First-principles data

- In₂GaAlSb₄ (space group Amm2): HISS+SOC computed lowest direct band-gap energy E<sub>dir</sub> 0.571 eV
- CsRbH2Cl4 (space group I422): DFT-HSE06 computed band gap E<sub>g</sub> 6.6 eV
- Al<sub>4</sub>CdP<sub>4</sub>Se (space group R3m, #160): MACE-MPA-0 (machine-learned potential) elastic stiffness coefficient c<sub>44</sub> 27.76 GPa, Voigt-Reuss-Hill Poisson ratio ν<sub>VRH</sub> 0.317, longitudinal wave speed c<sub>L</sub> in a polycrystal 6.357 km s⁻¹, transverse elastic wave velocity in the polycrystal 3.290 km s⁻¹, Debye characteristic temperature from elastic data 390.6 K
- La<sub>2</sub>CCl<sub>2</sub> (space group P-3m1, #164), in the Gd<sub>2</sub>CCl<sub>2</sub> lattice: r²SCAN+D3(BJ) (remark: without LO-TO splitting) highest Γ-point phonon frequency 513 cm-1
- HgZn3SeTe3 (space group R3m), at 1 GPa: r²SCANh computed band gap E<sub>g</sub> 0.8 eV
- Mg2GeSiP4 (space group I-4): DFT-r2SCAN ΔH<sub>f</sub> -0.5 eV/atom
- Ga<sub>2</sub>AuCu<sub>3</sub>Ca<sub>4</sub> (space group Cm, #8): DFT-PBEsol longitudinal wave speed c<sub>L</sub> in a polycrystal 4.193 km s⁻¹, transverse elastic wave velocity in the polycrystal 2.260 km s⁻¹, Debye characteristic temperature from elastic data 274.0 K
- Sc4RhPd3 (space group P4/mmm): DFT-r2SCAN phonon-limited basal-plane resistivity at 300 K 12.26 μΩ cm, phonon-limited electrical resistivity ρ<sub>c</sub> at 300 K 10.92 μΩ cm, electron-phonon coupling parameter 0.276, conduction-electron mean free path at 300 K 9.206 nm
- Al2In2P3As (space group P3m1): BEEF-vdW computed lowest direct band-gap energy E<sub>dir</sub> 1.230 eV
- ScNbAs (space group P4/nmm): DFT-PBEsol average volume per atom 18 Å³/atom
- RhCr (space group Pmma, #51): DFT (LDA) average volume per atom 12 Å³/atom
- B-Ta2O5 (space group C2/c), -1.5% biaxial strain in the (001) plane, other dimensions held: r²SCAN+SOC strain energy 6.470 meV per atom, average in-plane normal stress (+ tensile, − compressive) -5.940 GPa